Simulation summary

At the r2SCAN level, the (010) surface of FeB-type TiSi (Pnma) (7.2 Å film) shows a work function of 3.96 eV.
According to PBEsol, the WRuO4 (010) surface (Cmmm) (3.4 Å thin film) has a work function of 5.84 eV.